Calculated properties

Task: estimate the PBEsol result for trigonal Sr2NiPtO6 in P-3m1 (constrained to the Ba2NiPtO6 lattice).
Answer: mean distance to the nearest neighbour 2.052 Å and mean distance from the Sr site to its first shell of neighbours 3.027 Å

Q: What does r2SCAN give for orthorhombic Ag2HgGeSe4 in Pmn21 (constrained to the Ag2HgSnSe4 lattice)?
A: The mean distance to the nearest neighbour is 2.513 Å and the mean distance from the Ge site to its 4 nearest neighbours is 2.413 Å.

Q: What does HSE06+D3 give for hexagonal LaFBr2 in P63/mmc (constrained to the LaFI2 lattice)?
A: The mean distance to the nearest neighbour is 2.808 Å and the mean distance from the Br site to its 6 nearest neighbours is 3.142 Å.

Q: What does r2SCAN give for Sn3Pb2Si3 in P3m1 (on the lattice of Sn3Ge2Si3)?
A: The mean distance to the nearest neighbour is 2.503 Å and the mean distance from the Pb site to its 4 nearest neighbours is 2.577 Å.

Task: estimate the r2SCAN result for cubic Mo3Cu in Pm-3n (constrained to the Mo3Pt lattice).
Answer: mean distance to the nearest neighbour 2.569 Å and mean distance from the Cu site to its 12 nearest neighbours 2.789 Å

Q: What does r2SCAN give for monoclinic ordered SnS0.2Te0.8 in C2/m (constrained to the Ge5STe4 lattice)?
A: The mean distance to the nearest neighbour is 2.860 Å and the mean distance from the Sn site to its 6 nearest neighbours is 2.935 Å.

Q: What does PBEsol give for KLaTi2O6 in Amm2 (on the lattice of KLaZr2O6)?
A: The mean distance to the nearest neighbour is 2.038 Å and the mean distance from the Ti site to its 6 nearest neighbours is 2.087 Å.

Task: estimate the r2SCAN result for tetragonal PtVGeSi in P4mm (constrained to the PtNiGeSi lattice).
Answer: mean distance to the nearest neighbour 2.396 Å and mean distance from the V site to its 6 nearest neighbours 2.522 Å

Task: estimate the r2SCAN result for monoclinic Al6N3As2Sb in Cm (constrained to the Ga6N3As2Sb lattice).
Answer: mean distance to the nearest neighbour 2.079 Å and mean distance from the Al site to its first shell of neighbours 2.023 Å

Q: What does r2SCAN give for orthorhombic Cr5Fe in Cmmm (remark: doubtful)?
A: The mean distance to the nearest neighbour is 2.511 Å, the lattice constant a is 4.123 Å, the lattice constant b is 12.36 Å and the lattice constant c is 2.945 Å.

Q: What does PBEsol give for tetragonal MnAuLi in I4mm (constrained to the MnAuAg lattice)?
A: The mean distance to the nearest neighbour is 2.726 Å and the mean distance from the Li site to its 10 nearest neighbours is 2.792 Å.

Q: What does r2SCAN give for monoclinic Ga5InN6 in P2/m (constrained to the Sc5InN6 lattice)?
A: The mean distance to the nearest neighbour is 2.086 Å and the mean distance from the Ga site to its 6 nearest neighbours is 2.264 Å.

Q: What does PBEsol give for cubic UCo2In in Fm-3m?
A: The mean distance to the nearest neighbour is 2.742 Å, the lattice constant a is 6.332 Å and the mean distance from the Co site to its 8 nearest neighbours is 2.742 Å.

Q: What does r2SCAN give for rhombohedral Li3CuF6 in R3 (constrained to the Li3AgF6 lattice)?
A: The mean distance to the nearest neighbour is 1.937 Å and the mean distance from the Cu site to its 6 nearest neighbours is 1.914 Å.

Q: What does r2SCAN give for tetragonal Ba2LiAg3Al4 in P-4m2 (constrained to the Ba2LiAg3Sn4 lattice)?
A: The mean distance to the nearest neighbour is 2.947 Å and the mean distance from the Al site to its first shell of neighbours is 2.793 Å.

Q: What does r2SCAN give for orthorhombic ordered ScZn2.5Hg0.5 in Amm2 (constrained to the Sc2Zn5In lattice)?
A: The mean distance to the nearest neighbour is 2.757 Å and the mean distance from the Hg site to its 12 nearest neighbours is 2.929 Å.

Q: What does r2SCAN give for orthorhombic Ti4CoCu3 in Pmm2 (constrained to the Sc4CoCu3 lattice)?
A: The mean distance to the nearest neighbour is 2.581 Å and the mean distance from the Ti site to its 7 nearest neighbours is 2.746 Å.

Q: What does r2SCAN give for RhPt5Ru4 in P4/mmm (on the lattice of RhPt5Cu4)?
A: The mean distance to the nearest neighbour is 2.651 Å and the mean distance from the Ru site to its 12 nearest neighbours is 2.684 Å.

Task: estimate the r2SCAN result for monoclinic MoPdS4 in P21/c (constrained to the MoPdSe4 lattice).
Answer: mean distance to the nearest neighbour 2.343 Å and mean distance from the S site to its 4 nearest neighbours 2.567 Å

Q: What does PBEsol give for orthorhombic Al2SiO5 in Cmcm (constrained to the Al2TiO5 lattice)?
A: The mean distance to the nearest neighbour is 1.821 Å and the mean distance from the Si site to its 6 nearest neighbours is 1.863 Å.

Q: What does rev-vdW-DF2 give for monoclinic CrAsSe4 in C2/m (120° spiral spin structure)?
A: The mean distance to the nearest neighbour is 2.501 Å.

Task: estimate the r2SCAN result for ZrTa4Mo in Amm2 (+3% biaxial strain in the (010) plane, other dimensions held).
Answer: mean distance to the nearest neighbour 2.816 Å, shortest distance from Ta to its first shell of neighbours 2.780 Å and longest distance from Ta to its first shell of neighbours 3.659 Å

Q: What does r2SCAN give for CdMnOS in P4/nmm (on the lattice of CdCoOS)?
A: The mean distance to the nearest neighbour is 2.278 Å and the mean distance from the Mn site to its 4 nearest neighbours is 1.996 Å.

Q: What does PBEsol give for trigonal Ag2CrS2F in P-3m1 (uudd state)?
A: The mean distance to the nearest neighbour is 2.439 Å.

Q: What does r2SCAN give for monoclinic Zr4NiPt3Ge4 in Pm (+3% axial strain along [010] at fixed cross-section)?
A: The mean distance to the nearest neighbour is 2.614 Å, the shortest distance from Pt to its first shell of neighbours is 2.540 Å and the longest distance from Pt to its first shell of neighbours is 3.188 Å.

Q: What does HSE06 give for monoclinic ordered Si0.5Ge2.5N4 in Pm (strained +5.4% in shear between [001] and [010])?
A: The mean distance to the nearest neighbour is 1.798 Å, the shortest distance from Ge to its first shell of neighbours is 1.813 Å and the longest distance from Ge to its first shell of neighbours is 1.864 Å.

Q: What does PBEsol give for trigonal Ag2CdSTe in P3m1 (constrained to the Na2CdSTe lattice)?
A: The mean distance to the nearest neighbour is 2.692 Å and the mean distance from the Ag site to its first shell of neighbours is 2.949 Å.

Task: estimate the r2SCAN result for cubic Cd3SnTe4 in Pm-3m (strained +2.25% in shear between [110] and [001]).
Answer: mean distance to the nearest neighbour 3.071 Å, shortest distance from Cd to its first shell of neighbours 3.071 Å and longest distance from Cd to its first shell of neighbours 3.071 Å

Task: estimate the HSE06 result for tetragonal AgGaS2 (+3% axial strain along [100] at fixed cross-section).
Answer: mean distance to the nearest neighbour 2.379 Å, shortest distance from Ga to its first shell of neighbours 2.303 Å and longest distance from Ga to its first shell of neighbours 2.308 Å

Task: estimate the r2SCAN+D3(BJ) result for hexagonal NbS2 in P-6m2 (strained +4.5% in shear between [11-20] and [1-100]).
Answer: mean distance to the nearest neighbour 2.455 Å, shortest distance from S to its first shell of neighbours 2.453 Å and longest distance from S to its first shell of neighbours 2.489 Å

Q: What does r2SCAN give for orthorhombic ordered SnSe0.4Te0.6 in Immm (constrained to the Pb5Se2Te3 lattice)?
A: The mean distance to the nearest neighbour is 3.139 Å and the mean distance from the Sn site to its 6 nearest neighbours is 3.200 Å.

Task: estimate the r2SCAN result for tetragonal Cu3NS4 in I-42m (constrained to the Cu3BS4 lattice).
Answer: mean distance to the nearest neighbour 2.054 Å and mean distance from the N site to its 4 nearest neighbours 1.932 Å